| compound | space group | method | result |
|---|---|---|---|
| La6Rh2In | C2/m | r2SCAN | Bader volume averaged over La sites 27.7 Å3; Bader volume averaged over Rh sites 27.4 Å3; Bader volume averaged over In sites 46.3 Å3 |
| FrAg2F7 | C2/c | r2SCAN | Bader volume averaged over Fr sites 39.6 Å3; Bader volume averaged over Ag sites 14.1 Å3; Bader volume averaged over F sites 16.2 Å3 |
| PdPt4Au | P4/mmm | r2SCAN | Bader volume averaged over Pd sites 13.9 Å3; Bader volume averaged over Pt sites 15.9 Å3; Bader volume averaged over Au sites 16.2 Å3 |
| Cu3Au-type TiPt3 | - | r2SCAN | Bader volume averaged over Ti sites 8.8 Å3; Bader volume averaged over Pt sites 17.1 Å3 |
| C18H16O5S | P-1 | r²SCAN+rVV10 | Bader volume averaged over C sites 9.4 Å3; Bader volume averaged over H sites 6.1 Å3; Bader volume averaged over O sites 16.9 Å3; Bader volume averaged over S sites 17.4 Å3 |
| LaBr2F | R3m | r²SCAN+rVV10 | Bader volume averaged over La sites 19.3 Å3; Bader volume averaged over Br sites 37.4 Å3; Bader volume averaged over F sites 12.1 Å3 |
| CsGdHgSe3 | Cmcm | r²SCAN+rVV10 | Bader volume averaged over Cs sites 37.5 Å3; Bader volume averaged over Gd sites 17.5 Å3; Bader volume averaged over Hg sites 24.2 Å3; Bader volume averaged over Se sites 36.1 Å3 |
| LuAgOTe | P4/nmm | r2SCAN | Bader volume averaged over Ag sites 18.6 Å3; Bader volume averaged over Lu sites 13.6 Å3; Bader volume averaged over O sites 12.8 Å3; Bader volume averaged over Te sites 33.9 Å3 |
| Sr3Ti2NbO9 | P-3m1 | r²SCAN+U | Bader volume averaged over Sr sites 15.9 Å3; Bader volume averaged over Ti sites 6.9 Å3; Bader volume averaged over Nb sites 8.9 Å3; Bader volume averaged over O sites 12.8 Å3 |
| Zr4Ti3 | P63/m | r2SCAN | Bader volume averaged over Zr sites 23.1 Å3; Bader volume averaged over Ti sites 17.8 Å3 |
| La2Rh5Cu5 | Pmmm | r2SCAN | Bader volume averaged over La sites 20.2 Å3; Bader volume averaged over Rh sites 18.2 Å3; Bader volume averaged over Cu sites 12.7 Å3 |
| CsKNpF6 | P-31c | r²SCAN+U | Bader volume averaged over Cs sites 38.3 Å3; Bader volume averaged over K sites 20.2 Å3; Bader volume averaged over Np sites 17.0 Å3; Bader volume averaged over F sites 18.9 Å3 |
| LiCuUTe3 | P21/m | r²SCAN+rVV10 | Bader volume averaged over Li sites 4.0 Å3; Bader volume averaged over Cu sites 14.0 Å3; Bader volume averaged over U sites 22.6 Å3; Bader volume averaged over Te sites 38.6 Å3 |
| NiAs-type chromium antimonide | P63/mmc | r2SCAN | Bader volume averaged over Cr sites 13.0 Å3; Bader volume averaged over Sb sites 28.7 Å3 |
| HfTi3Bi2 | C2/m | r2SCAN | Bader volume averaged over Hf sites 19.3 Å3; Bader volume averaged over Ti sites 15.6 Å3; Bader volume averaged over Bi sites 36.8 Å3 |
| Na3ErCl6 | P21/c | r²SCAN+rVV10 | Bader volume averaged over Na sites 9.5 Å3; Bader volume averaged over Er sites 14.0 Å3; Bader volume averaged over Cl sites 32.9 Å3 |